{"formula": "LiPS4Zn", "sg": "I-4, tetragonal", "xc": "r2SCAN+rVV10", "E_form [eV atom⁻¹]": -0.79}
{"formula": "BeLiO4Sb", "sg": "Imma, orthorhombic", "xc": "r2SCAN", "bulk modulus B0 [GPa]": 141}
{"formula": "EuGe2Os2", "sg": "I4/mmm, tetragonal", "xc": "r2SCAN", "bulk modulus B0 [GPa]": 125}
{"formula": "LiNiPrSn", "sg": "F-43m, cubic", "xc": "r2SCAN", "E_form [eV atom⁻¹]": -0.55}
{"formula": "AuLiMgSn", "sg": "F-43m, cubic", "xc": "r2SCAN", "E_form [eV atom⁻¹]": -0.36}
{"formula": "Cr5F12", "sg": "P-1, triclinic", "xc": "r2SCAN", "E_form [eV atom⁻¹]": -2.84}
{"formula": "Cu3Ti2Zr2", "sg": "P6/mmm, hexagonal", "xc": "PBEsol", "E_form [eV atom⁻¹]": -0.14}
{"formula": "Pb2Cl3F", "sg": "C2", "xc": "HSE06", "calculated direct band gap [eV]": 4.83, "crystal density [g/cm^3]": 5.33}
{"formula": "D022-Mn3Ga", "sg": "I4/mmm", "xc": "r2SCAN", "crystal density [g/cm^3]": 7.31, "energy relative to competing phases [meV per atom]": -55, "cohesive energy per atom [eV atom⁻¹]": 3.30, "DOS at EF [per eV per atom]": 0.52, "observed": "density = 7.184 g/cm³ (tetragonal, 300 K, from X-ray cell)"}
{"formula": "kermesite (OS2Sb2)", "sg": "P-1, triclinic", "xc": "HSE06", "calculated direct band gap [eV]": 1.96}
{"formula": "Au2BaS4Sn", "sg": "I222, orthorhombic", "xc": "HSEsol", "calculated direct band gap [eV]": 1.90, "calculated band gap with SOC [eV]": 1.47, "crystal density [g/cm^3]": 6.27, "energy relative to competing phases [meV per atom]": 18, "observed": "Au2BaS4Sn (C2221): density = 6.418 g/cm³ (X-ray density)"}
{"formula": "GeI3Rb", "sg": "Pna21, orthorhombic", "xc": "HSE06", "calculated direct band gap [eV]": 1.96}
{"formula": "CuNaS", "sg": "P63/mmc, hexagonal", "xc": "r2SCAN+rVV10", "net magnetization [μB/atom]": 0.00}
{"formula": "tetragonal spinel CuFe2O4", "xc": "r2SCAN+U", "crystal density [g/cm^3]": 5.36, "energy relative to competing phases [meV per atom]": 99, "DOS at EF [per eV per atom]": 0.05, "observed": "CuFe2O4 (spinel, I41/amd): density = 5.35 g/cm³ (slow-cooled)"}
{"formula": "S6SnSrZr2", "sg": "P21/m, monoclinic", "xc": "r2SCAN", "cell volume per atom [A^3/atom]": 23.9}
{"formula": "O12Rb3U4", "sg": "P4mm, tetragonal", "xc": "r2SCAN+U", "crystal density [g/cm^3]": 7.32}